{"compound": "Zr2N2ClBr", "space_group": "Pmm2", "method": "PBEsol0", "calculated band-gap energy [eV]": 3.5}
{"compound": "Mg2Zn3CdO6", "space_group": "Cm, #8", "system": "-1.5% strain applied along the [010] axis", "method": "GGA-PBEsol", "E_strain [meV/atom]": 0.995, "σ (uniaxial, tension positive) [GPa]": -1.629}